When O substituting for F (6-fold site) in CsNa2F3 (Immm) (1 in 15) is calculated with r²SCAN, the net spin magnetization integrated over the cell is 1 Bohr magnetons and the largest atomic spin magnetic moment is 0.900 Bohr magnetons.

We ran r²SCAN on ordered BaAg2Sn1.5Ge0.5 (Amm2) and found that its average distance d_avg from Ge to the 5 nearest atoms is 2.672 Å.

We ran DFT-LDA on a neutral Mo-on-S antisite defect (site 2 of 3) in Mo3S6Se2V (P-6m2) (periodic cell with 36 atoms) (remark: doubtful: the moment doesn't fit the electron count, so bands are partly filled on this k-mesh) and found that its net spin magnetization integrated over the cell is 4.614 Bohr magnetons and its largest atomic spin magnetic moment is 1.717 Bohr magnetons.

When a Mo-for-Co substitution in B20 cobalt monosilicide (P2_13) (1 of 16 replaced) is calculated with HSE, the calculated E_LUMO − E_HOMO is 0.000 eV.